Calculated properties

tetragonal LaCr$_2$Si$_2$C (space group P4/mmm)
functional: r²SCAN
volume-normalised absorption cross-section of a small spherical particle in water over 400–700 nm: 13 μm²/μm³
volume-normalised absorption cross-section of a small spherical particle in water over 700–1350 nm: 5.3 μm²/μm³

cubic Ta$_3$IrAl$_2$C (space group Fd$\bar{3}$m)
functional: r²SCAN
ΔH$_f$: -0.8 eV atom⁻¹

orthorhombic Ba$_4$TiIrO$_8$ (space group Cmmm)
functional: r2SCAN shifted to the HSE06 gap
calculated excess of the optical onset over the energy gap: 0.37 eV
photon energy at which the direct absorption coefficient reaches 10 μm⁻¹: 3.24 eV
direct optical absorption coefficient α at λ = 589 nm: 0.18 per μm
photovoltaic efficiency limit of a 0.5 μm film from direct optical transitions: 12.9 %

rhombohedral Ac$_2$ZnCoO$_6$ (space group R$\bar{3}$)
functional: HSE
max. abs. magnetic moment per Co atom (within atomic spheres): 1.06 Bohr magnetons

rhombohedral HgSnF$_6$ (space group R$\bar{3}$)
functional: r2SCAN shifted to the HSE06 gap
real part of the refractive index at 589 nm with the electric field perpendicular to c: 1.55
index of refraction for c-polarized light (589 nm): 1.56

tetragonal Ba$_4$PdP$_2$ (space group I$\bar{4}$2d)
functional: r2SCAN+rVV10
electron effective mass in the ab plane: 1.5 m₀
effective electron mass in the c direction: 0.16 m₀

triclinic C$_{12}$H$_{13}$CuNO$_3$ (space group P$\bar{1}$)
functional: r2SCAN+rVV10
number of 2p electrons per nitrogen atom in filled states: 3.6
centre of gravity of the occupied N 2p states with respect to the top of the valence band: -4.96 eV
number of 1s electrons per hydrogen atom in filled states: 0.7
centre of gravity of the occupied H 1s states with respect to the top of the valence band: -5.95 eV
number of 3d electrons per copper atom in filled states: 9.2
centre of gravity of the occupied Cu 3d states with respect to the top of the valence band: -2.17 eV

orthorhombic PuOsB$_4$ (space group Pbam)
functional: r²SCAN
average Bader charge of Pu: 1.54 e
average Bader charge of Os: -0.03 e
average Bader charge of B: -0.38 e